Calculated properties

compound  case  theory  remark  lowest principal static k-value
perovskite RbTaO3  stress-free, space group Pm-3m, pseudocubic axes a ≤ b ≤ c, single domain at 0 K and fixed strain  LDA  the same calculation in r2SCAN+rVV10 missed its lab check; a very soft mode makes the permittivity uncertain along one axis; functionals disagree over twofold along one direction; functionals disagree on whether it's polar; the soft mode is very sensitive to the pseudopotentials  1060